Simulation summary

PBEsol run on GeOPb3 (Imma) finished: average volume per atom = 24 Å3/atom
r2SCAN run on Ag2AlCa3 (Cmmm) finished: average volume per atom = 25 Å3/atom
PBEsol run on Al2GeS (I-42d), -1% biaxial strain in the (110) plane finished: strain energy = 1.873 meV per atom, direction-averaged in-plane stress σ_ip (positive for tension) = -1.386 GPa
r2SCAN+rVV10 run on Al6As5Sb (P-4m2), pressure: 3 GPa finished: average volume per atom = 23 Å3/atom
PBEsol run on Ge7SiZr4 (Cm) finished: bulk elastic modulus = 121 GPa
PET-OMAD-S (machine-learned potential) run on NPdZr2 (R3m) finished: average volume per atom = 15 Å3/atom
PBEsol run on GaO4Rb2Sc (P2/m), at the lattice parameters of K2GaScO4 finished: static dielectric constant κ = 14
HISS run on GePbSi2Sn4 (Cm) finished: calculated E_gap = 0.0 eV